First-principles data

the gas-phase protolysis WCl6 + PH3 → W(PH2)Cl5 + HCl / ωB97X-D3(BJ) / W-P distance (new bond in the first product): 2.40 Å / W-P Mayer bond order (new bond in the first product): 1.28 / Hirshfeld charge on the W in the first product: 0.47 e / H-Cl distance (new bond in the second product): 1.28 Å / H-Cl Mayer bond order (new bond in the second product): 0.99